Q: What does PET-OMat-S (machine-learned potential) give for the (10-10) surface of HfN (space group P63/mmc) (8.1 Å film)?
A: The surface energy is 1.53 J/m2.